Si, pair made of Al on a lattice site and an interstitial Fe atom, charge 0, spin 3/2, about Cs symmetry, nucleus: Si with 3 Si at 2.35 to 2.36 Å, 1 Al at 2.49 Å and 1 Fe at 2.68 Å, 2.68 Å from the atom with the most spin
functional: HSE06 hybrid DFT
remark: the isotropic part lacks core polarization
smallest-magnitude principal value of the ²⁹Si hyperfine tensor: -8.21 MHz
²⁹Si A-tensor principal component of second-largest magnitude: -8.65 MHz
²⁹Si HF tensor principal value A_ii (largest in magnitude): -13.6 MHz